Computed values

Crystal; Space group; Method; Formation enthalpy [eV per atom]
Y3Ge7; Cmmm, orthorhombic; r2SCAN; -0.5
Ti4GeC2; Cmcm, orthorhombic; r2SCAN; -0.9